Computed values

We ran r2SCAN meta-GGA on the (011) face of ordered Sr1.5Ca0.5Ge (Ibam) (Ge-terminated, with Sr beneath, from the bulk band edges) and found that its CBM depth below vacuum is 2.83 eV.
We ran r2SCAN meta-GGA on a neutral In vacancy in MgAg2In (Fm-3m) (In-rich) (remark: ends as Ag on In's site beside a vacancy of Ag) and found that its energy of formation with atoms fixed at their unrelaxed positions is 1.21 eV and its net moment change is 0.0 Bohr magnetons.
When the (110) surface of KCdGeAs2 (P-1) (ending in Cd over As) is calculated with r²SCAN+rVV10, the mean tensile surface stress (τ11 + τ22)/2 is 0.3 N/m.
When the (010) face of O4 V1 W1 (Cmmm) (O-terminated, with VWO2 beneath) is calculated with r2SCAN meta-GGA, the μ_loc (topmost V atoms) is 1.51 Bohr magnetons.
When Y on the In site in YInO3 (yttrium indium oxide) (P63cm) (at the defect's most favorable μ limit) is calculated with r²SCAN with HSE06 band edges, the formation energy with the Fermi level at midgap is 0.39 eV.
When a Sb atom occupying a Te lattice site in Ge1 Te4 Zr1 (Cmc21) (4a position with (x, y, z) = (0, 0.48, 0.47)) is calculated with r²SCAN+rVV10 with HSE06 band edges, the N_unpaired (q = 0) is 1 and the N_unpaired (q = -1) is 0.00.
When a Mg atom occupying a La lattice site in La1 P1 S4 (I41/acd) (8a position with (x, y, z) = (0, 0.25, 0.38)) is calculated with r²SCAN+rVV10 with HSE06 band edges, the emission FWHM at 300 K for electron capture in charge state 0 is 0.43 eV.
When a S monovacancy in Sc2S3 (scandium(III) sulfide) (P-1) (on the 2i (0.35, 0.22, 0.38) site) is calculated with HSE06 hybrid DFT (remark: further charges may be stable), the (2+/+) thermodynamic transition level above the valence band edge is 2.07 eV, the (2+/+) thermodynamic transition level below the conduction band edge is 0.16 eV, the (+/0) thermodynamic transition level above the valence band edge is 2.19 eV and the donor ionization energy (+/0) is 0.04 eV.
We ran r²SCAN with HSE06 band edges on a La atom occupying a Sr lattice site in SrSeO3 (strontium selenite) (P21/m) and found that its emission linewidth at 300 K for hole capture by the -1 charge state is 0.61 eV.
When Si on the Cu site in Cu1 S7 Si1 Y3 (P63) is calculated with HSE06 hybrid DFT, the (3+/2+) thermodynamic transition level above the valence band edge is 0.87 eV, the (3+/2+) thermodynamic transition level below the conduction band edge is 1.88 eV, the (2+/+) thermodynamic transition level above the valence band edge is 1.53 eV, the (2+/+) thermodynamic transition level below the conduction band edge is 1.22 eV, the (+/-) thermodynamic transition level above the valence band edge is 2.57 eV and the (+/-) thermodynamic transition level below the conduction band edge is 0.18 eV.
We ran r2SCAN meta-GGA on the (1-10) face of gamma-copper pyrovanadate (Cu2O-terminated, with 3 O beneath) and found that its specific surface energy is 0.45 J/m^2.
When the (010) face of ordered MgTe0.75S0.25 (Pmn21) (Mg-terminated, with Te beneath, from the bulk band edges) is calculated with r²SCAN+rVV10, the ionization potential (IP) is 6.14 eV.
When Al on Si's site in chalcopyrite MgSiAs2 (I-42d) is calculated with r²SCAN with HSE06 band edges (remark: further charges may be stable), the acceptor ionization energy (0/-) is 0.13 eV and the (0/-) thermodynamic transition level below the conduction band edge is 1.68 eV.
When a F monovacancy in C6H2PO2F5 (P21) (Wyckoff position 2a at (0.21, 0.46, 0.24), chemical potentials most favourable to the defect) is calculated with r²SCAN+rVV10 with HSE06 band edges, the formation energy E_f of the defect with charge +1 for a Fermi level at the top of the valence band is 2.15 eV, the formation energy E_f of the defect with charge 0 for a Fermi level at the top of the valence band is 1.52 eV and the formation energy E_f of the defect with charge -1 for a Fermi level at the top of the valence band is 4.60 eV.
When a F monovacancy in AgSbF6 (silver hexafluoroantimonate) (Ia-3) is calculated with r²SCAN with HSE06 band edges, the (+/0) thermodynamic transition level above the valence band edge is 1.62 eV, the donor ionization energy (+/0) is 2.11 eV, the acceptor ionization energy (0/-) is 2.13 eV and the (0/-) thermodynamic transition level below the conduction band edge is 1.60 eV.
When the (10-11) face of Co1 Fe1 La2 O6 (R-3) (terminated by half a layer of Co, with O beneath, from the bulk band edges) is calculated with r²SCAN+U, the ionization potential (IP) is 4.57 eV.